Calculated properties

r2SCAN+rVV10 gives the etch step (*O)SiF3 + CH3F(g) → *OCH3 + SiF4(g) (CH3F breaking the last Si-O back bond; once the site has reacted with 2 HF) on (101) surface of α-cristobalite SiO$_2$ with a single-silanol density of 4.9 nm⁻² (simulation cell of 1.63 nm²) a highest occupied orbital energy of the initial slab on the absolute vacuum scale of -8.26 eV, an E$_{LUMO}$ (slab, before reaction, vs. vacuum) of -1.62 eV, a highest occupied energy level of the slab relative to vacuum after the reaction step and removal of any gaseous product of -7.75 eV and a lowest unoccupied energy level of the slab relative to vacuum after the reaction step and removal of any gaseous product of -1.26 eV.

CCSD(T)//PBE0-D3(BJ) predicts that the gas-phase reaction Si(nPr)Cl3 + HF → Si(nPr)FCl2 + HCl (remark: not checked against measurements; the barrier from the reactants' complex may be much higher) has an apparent enthalpy barrier of the single step at 298 K, relative to infinitely separated reactants of 125.1 kJ mol⁻¹.

RPBE//rev-vdW-DF2 gives the reaction Ru(cyclo[CCHCHCHCHCH])(chd)* → Ru(chd)* + cyclo[CCHCHCHCHCH]* on Ru(0001) precovered with 7.5 CO per nm² (1.59 nm² cell, chd: 1,3-cyclohexadiene) (remark: this method puts whole depositions too far uphill) an energy change of the surface reaction, each species adsorbed on its own of 0.28 eV.

RPBE//rev-vdW-DF2 gives *MoO$_2$(NH$_2$)Cl$_2$ + *H → *MoO$_2$(NH$_2$)Cl + *HCl over Mo/N-terminated β-phase Mo$_2$N(001) (remark: this method puts whole depositions too far uphill) an energy change of the surface reaction, each species adsorbed on its own of 0.87 eV.

ωB97M-V/C-PCM//B3LYP-D4 gives Si–N bond cleavage by aqueous HF$_2$⁻ in the silicon nitride cluster model Si(NHSiH$_3$)(NH$_2$)$_2$-NH$_2$ (explicit solvation by 3 further H2O, 1 mol dm⁻³ etchant, by an associative mechanism) (remark: this method missed its lab check; the change with temperature is unreliable; ωB97M-V's Si-N barriers are far below those from measured etch rates) a log10 of the pseudo-first-order Eyring rate constant per bond in s⁻¹ at 80 °C and 1 mol/L etchant of 4.2.

RPBE//rev-vdW-DF2 gives CH$_2$CNHCH* on Rh(111) (remark: the same calculation in rev-vdW-DF2 missed its lab check) a reaction energy to form it from the gases CH$_4$, NH$_3$ and H$_2$ of 4.62 eV.

scalar-relativistic r2SCAN gives an isolated pair of neutral He and Cu atoms (lowest electronic state found, spin-unrestricted) a number of unpaired electrons (n$_α$ − n$_β$) at r = 2 Å of 1, a number of unpaired electrons (n$_α$ − n$_β$) at r = 2.2 Å of 1, a number of unpaired electrons (n$_α$ − n$_β$) at r = 2.4 Å of 1, a number of unpaired electrons (n$_α$ − n$_β$) at r = 2.6 Å of 1 and a number of unpaired electrons (n$_α$ − n$_β$) at r = 2.8 Å of 1.

RPBE-D3//r2SCAN+rVV10 predicts that AlEt3 adsorbed on Ge(100)-(2×1), with one Cl on each dimer atom (coverage 0.78 per nm², reacted: split into AlC4H10Cl (with Cl from the surface, on Cl) and C2H5 (on Ge), 1 Al-C bond opened) (remark: not checked against measurements; counts from the monomer, though the vapour can be largely dimers; other products may be lower) has a ΔE$_{ads}$, reactive, from the gas phase (exothermic < 0) of -1.78 eV.

transition-state theory on rev-vdW-DF2//r2SCAN+rVV10 gives the reaction O-[C4H12NSi]* + Hf(NMe2)4 → O-Hf(NMe2)3* + [C4H12NSi]NMe2 (Hf(NMe2)4 = tetrakis(dimethylamido)hafnium) at a full inhibitor layer of bis(dimethylamino)dimethylsilane (bound by SiMe2(NMe2)2 + H* → SiC4H12N* + C2H7N; 1.7 per nm²), less one molecule per cell, on amorphous HfO2 with 6.7 OH per nm² (1.19 nm² cell, gas at 10 Pa) (remark: not checked against measurements; from a constrained structure, not a true saddle; one patch of a glass that a learned potential made; with estimated vibrations) a log10 of the rate constant from the adsorbed state in s⁻¹ at 250 °C of -4.8.

r2SCAN ΔSCF on r2SCAN+rVV10 geometries predicts that a C atom (bonded to 2 H, C and S) of intact adsorbed EtSH on clean (110) surface of InP (adsorbed at a surface density of 0.68 × 10¹⁴ per cm²) (remark: its lab check passed, but had no case like this) has a binding energy E$_b$ of the carbon 1s level with respect to the vacuum level of the surface without adsorbates (calibrated to one measured line) of 290.76 eV.

optB88-vdW//rev-vdW-DF2 predicts that Cl–H bond scission of HCl* to Cl* + H* over the Al termination of θ-CuAl$_2$(001) (remark: the same calculation in rev-vdW-DF2 missed its lab check) has an energy barrier for the surface reaction from the adsorbed initial state of 0.07 eV and an E$_{TS}$ − E(gas-phase reactant) of -0.18 eV.

r2SCAN with semicore states gives an In atom (bonded to 6 O at 2.08 to 2.36 Å) in a-InGaZnO$_4$ cooled at a rate of 3 × 10¹² K/s (non-defective cell, melt-quench realization 1) (remark: such values missed their lab check, which had only other elements; a learned potential made the glass; the sign means little, as η is near 1) a ¹¹⁵In quadrupolar coupling constant C_Q of 256 MHz.

B2GP-PLYP-D3(BJ)//ωB97X-D3(BJ) gives O⁻ production by DEA to gas-phase TiOF with TiF as the neutral fragment (remark: not checked against measurements) a reaction threshold energy from thermochemistry at 0 K of 5.57 eV.

LAK on r2SCAN geometries predicts that diamond-structure Ge (Fd-3m) in which As replaces 0.781% of the atoms (N_As = 3.4×10²⁰ cm⁻³) (neutral dopants in a periodic supercell, undoped r2SCAN lattice parameters, without SOC, CBM taken at L) (remark: not checked against measurements) has an ε$_F$ − ε$_c$ for rigid undoped-host bands at matched electron concentration of 0.271 eV and a Fermi-level DOS of the undoped crystal in the rigid-band approximation (RBA) at the same electron density n of 2.1e+21 per eV per cm³.

CCSD(T)//ωB97X-D3(BJ) gives the gas-phase dissociative electron attachment e⁻ + SiH3CH2SiH2Me → SiH3CH2SiHCH3⁻ + H (parent molecule: 1,3-disilabutane) (remark: not checked against measurements) a reaction threshold energy from thermochemistry at 0 K of 2.68 eV.

PBEsol on r2SCAN geometries gives P on Ir's site at the intrinsic stacking fault on (111) in Ir (Fm-3m) (remark: not checked against measurements; a lower structure may be missing) an E$_{seg}$ at the site nearest the fault plane, negative for binding of -0.330 eV.

r2SCAN+SOC predicts that Mo$_2$IrB$_2$ (Pnnm, #58) (structure optimized with r2SCAN, axes chosen so that b > a > c) has a ballistic conductance per unit area across the (111) plane of 0.429 ×10¹⁵ S/m².

r2SCAN+rVV10 predicts that a 3-atom Ir cluster on the bare GaN(10$\bar{1}$0) surface (before reaction with the surface) (remark: this method missed its lab check) has an energy of the heaped or upright form less the flat-lying form of 0.94 eV.

transition-state theory on HSE06-D3(BJ)//r2SCAN+rVV10 gives the reaction Ru(EtCp)(NC4H4) → RuC11H13N(H)* (in which the surface's O-H bond parts, with what it took from the surface in brackets; Ru(EtCp)(NC4H4) = (ethylcyclopentadienyl)(pyrrolyl)ruthenium) on a-MoO$_3$ surface (4.1 OH nm⁻²) representing the native oxide of molybdenum (supercell area 1.46 nm², p$_{gas}$ = 10 Pa) (remark: r2SCAN+rVV10 missed its lab check on sticking probabilities; a higher saddle may lie on the way; its electronic state is in doubt; no saddle was found; one patch of a glass that a learned potential made) a log10 of the gross forward rate per site in s⁻¹ at 250 °C, not corrected for the reverse reaction of 4.2.

r2SCAN-D4/SMD//B3LYP-D4 gives the solution-phase reaction H$_2$O$_2$ + Ge(OH)$_3$(OSiH$_3$) → Ge(OH)$_3$(OOH) + SiH$_3$(OH) (solvent: water) (1 mol dm⁻³ in pure water, undissociated forms, no explicit solvent) (remark: checked against only a few measurements) a free-energy change ΔG from reactants to products at 25 °C of 17.8 kJ mol⁻¹.

r2SCAN gives Sb on Cu's site in Cu (Fm-3m) a ΔV$_{rel}$, 216-site supercell of 11.8 Å3, a nearest defect atom–Cu distance of 2.62 Å and a Bader net charge of the antimony atom forming the defect of 0.07 e.

PBE0-D3(BJ)//ωB97X-D3(BJ) gives the reactant complex (RC) for the ligand-exchange reaction MoOF$_4$ + Al(CH$_3$)$_3$ → MoO(CH$_3$)F$_3$ + Al(CH$_3$)$_2$F in the gas phase (S = 0) (remark: not checked against measurements) an enthalpy relative to the separated reactants at 298 K of -23.0 kJ mol⁻¹.

TASK on r2SCAN geometries gives ZnO (P63mc) with Si on 2.78% of the Zn sites (1.2×10²¹ cm⁻³) (periodic array of neutral dopants, at the undoped r2SCAN lattice, no spin-orbit coupling) (remark: not checked against measurements) an electron Fermi energy referenced to the conduction band edge of 1.610 eV.

HSE06 predicts that As-site C ($\mathrm{C_{As}}$) in CuAu-ordered GaAlAs$_2$ (P$\bar{4}$m2, #115) (atomically ordered alloy, each species in equilibrium with its pure elemental phase) (remark: not checked against measurements) has a formation energy (E$_F$ = E$_g$/2) of 2.23 eV, a lowest-formation-energy charge state at midgap of -1 e and a defect formation energy at the valence band maximum (q = -1) of 3.15 eV.